Computed values

[B3LYP-D4/C-PCM] aqueous-phase scission of the germanium–oxygen bond in Ge(OH)₃-OGe(OH)₃ (a molecular model for GeO₂) by the OH⁻ ion, 6 further explicit waters, etchant at 1 mol/L, associative path (remark: this method missed its lab check): ΔG(lower → upper point) at T = 25 °C using the barrier-determining pair from ωB97M-V = 19.1 kJ/mol